Formula, Symmetry, Case, Functional, Remark, Result
C, #227, "substitutional gold (Au_C), spin magnetic moments of 1 and 2 μB in charge states +2 and +1, respectively", r2SCAN meta-GGA, the spin is unsure, offset ΔQ of the potential energy curve minima for charge states +2 and +1 1.28 amu^½ Å; largest single-atom relaxation between charge states +2 and +1 0.08 Å
monoclinic HfO2, P21/c, "Al on Hf's site next to Al on Hf's site, net spin 1 μB at charge -1 and 0 μB at charge -2, in a metastable form at charge -1", DD-r2SCAN, one charge is never the lowest (negative U), offset ΔQ of the potential energy curve minima for charge states -1 and -2 2.88 amu^½ Å; largest single-atom relaxation between charge states -1 and -2 0.21 Å
α-Al2O3, #167, "technetium on the aluminum site (Tc_Al), spin magnetic moments of 2 and 3 μB in charge states +2 and +1, respectively", DD-r2SCAN, -, offset ΔQ of the potential energy curve minima for charge states +2 and +1 1.13 amu^½ Å; largest single-atom relaxation between charge states +2 and +1 0.13 Å
2H-AlN, -, "vacancy-vacancy pair (Va_Al–Va_N), spin magnetic moments of 0 and 1 μB in charge states +2 and +1, respectively", r2SCAN meta-GGA, the spin is unsure; may be a broken-symmetry spin state, offset ΔQ of the potential energy curve minima for charge states +2 and +1 1.10 amu^½ Å; largest single-atom relaxation between charge states +2 and +1 0.10 Å
4H-SiC, P63mc, "Ge on Si's site next to interstitial H, on the quasi-cubic site of Si, net spin 0 μB at charge +1 and 1 μB at charge 0, in a metastable form at charge +1", r2SCAN meta-GGA, one charge is never the lowest (negative U), offset ΔQ of the potential energy curve minima for charge states +1 and 0 1.75 amu^½ Å; largest single-atom relaxation between charge states +1 and 0 1.26 Å
anatase TiO2, -, "nitrogen on the oxygen site (N_O), spin-polarized, total moment 1 μB at charge state +2 and 0 μB at charge state +1, not the lowest-energy structure but a metastable one at charge state +1", DD-r2SCAN, one charge is never the lowest (negative U); it has rearranged away from the named sites, offset ΔQ of the potential energy curve minima for charge states +2 and +1 4.35 amu^½ Å; largest single-atom relaxation between charge states +2 and +1 0.66 Å